Calculated properties

When a (100) film of PdNi₄ (parent-cubic {211} orientation, thickness of about 7 Å, with replacement of the outermost nickel by platinum) is calculated with PBEsol+SOC, the magnetic moment is 0.50 Bohr magnetons per atom.
We ran GGA-PBEsol on monoclinic MgY₂Zn₂Cd₂ (space group C2/m, monoclinic) and found that its isotropic aggregate V_P is 4.123 km/s, its polycrystalline shear wave velocity is 2.175 km/s and its Debye temperature derived from elastic moduli is 260.9 K.
We ran r²SCAN on the (112̄0) rhombohedral KRhSe₂ surface (space group R3̄m, rhombohedral) (d_slab = 3.9 Å) and found that its ⟨d_NN⟩ is 2.607 Å, its film thickness measured between the outermost atomic centers is 3.054 Å and its min. internuclear distance is 2.390 Å.
When tetragonal Hf₇TiC₈ (space group P4/mmm, tetragonal) is calculated with HISS, the density of states N(E) averaged over approximately E_F ± 0.4 eV is 0.085 states/eV per atom.
When Ir3Si (space group I4/mcm) is calculated with SCAN+rVV10, the density of states N(E) averaged over approximately E_F ± 0.4 eV is 0.482 states/eV per atom.
When a neutral Bᵢ center in orthorhombic Ti₃MoSi₄ (space group Cmc2₁, orthorhombic) (32-atom host supercell) is calculated with DFT-LDA, the density of states N(E) averaged over approximately E_F ± 0.4 eV is 0.579 states/eV per atom.
We ran HISS on the (111) cubic PdIn₂ surface (space group Fm3̄m, cubic) (d_slab = 7.3 Å) and found that its calculated E_g is 0.00 eV.
We ran HSE on the (112̄0) rhombohedral Pb₂Cd₂SnSe₅ surface (space group R3̄m, rhombohedral) (d_slab = 6.3 Å) (remark: doubtful: it includes the strain energy of another functional's geometry) and found that its surface energy γ is 0.39 J m-2.
When a Fe_Mn center in L21 MnRu₂Sb (site fraction 1/8) is calculated with r²SCAN, the substitution energy E_sub is 0.43 eV.
We ran GGA-PBEsol on trirutile-type nickel tantalate and found that its magnetic moment is 0.22 Bohr magnetons per atom.
When a Hf_Cr center in C11b Cr₂Al (site fraction 1/18) is calculated with HSE, the density of states N(E) averaged over approximately E_F ± 0.4 eV is 0.458 states/eV per atom.
We ran HISS on a neutral Ga_Au center in orthorhombic TiAuZnGa (space group Pmmm, orthorhombic) (32-atom host supercell) and found that its density of states N(E) averaged over approximately E_F ± 0.4 eV is 0.402 states/eV per atom.
When a Gd_Ti center in cubic strontium titanium oxide (space group Pm3̄m, cubic) (x_Gd = 25%) is calculated with GGA-PBEsol, the unit-cell parameter a is 4.003 Å, the avg. dopant–NN distance (6 neighbors) is 2.130 Å and the relative change in mean atomic volume is 8.867 %.
We ran HSE on monoclinic Fe₂Bi₃SbF₁₆ (space group Cm, monoclinic) and found that its volume per atom is 15.1 A^3/atom.
We ran SOGGA on an Al_Si center (next to 6 Pt and 3 Zr) in monoclinic Zr₃Pt₄Si₄ (space group C2/m, monoclinic) (site fraction 1/12) and found that its density of states N(E) averaged over approximately E_F ± 0.4 eV is 0.351 states/eV per atom.
When CoCrP2 (space group P21/m) is calculated with r²SCAN+rVV10, the density of states N(E) averaged over approximately E_F ± 0.4 eV is 0.602 states/eV per atom.
When a Se_N center in tetragonal HfMoN (space group P4/nmm, tetragonal) (site fraction 1/8) is calculated with HSE, the density of states N(E) averaged over approximately E_F ± 0.4 eV is 0.287 states/eV per atom.
When a (100) film of dinickel silicide (ca. 8 Å thick, outermost nickel exchanged for cobalt) is calculated with DFT-LDA, the magnetic moment is 0.04 Bohr magnetons per atom.
We ran HSE06+D3 on monoclinic indium tribromide (space group C2/m, monoclinic) and found that its calculated E_g is 3.84 eV.
When a neutral V_Fe center in tetragonal MnFe₂Ni (space group I4/mmm, tetragonal) (36-atom host supercell) is calculated with GGA-PBEsol (remark: doubtful), the average outward displacement of the defect's nearest neighbors is -0.019 Å and the maximum atomic displacement in the host lattice is 0.050 Å.
We ran r²SCAN on the (110) tetragonal Ta₃VW₄ surface (space group P4/mmm, tetragonal) (d_slab = 4.5 Å) and found that its workfunction is 4.71 eV.
We ran rVV10 on a sheet of monoclinic VSnPtSe₆ (space group Cm, monoclinic) (1 ML) and found that its maximum atom-resolved spin moment is 1.179 μB.
We ran optB86b-vdW on a neutral Mg-on-Cd antisite (site 3 of 5) in MgCd5S2Te4 (space group P1) (24-atom cell) and found that its calculated widest band gap in the vicinity of the Fermi level is 0.427 eV and its calculated occupied-unoccupied gap is 0.427 eV.
When rhombohedral Sc₄Pt₃Ga (space group R3̄m, rhombohedral) is calculated with GGA-PBEsol, the formation energy per atom is -1.07 eV/atom.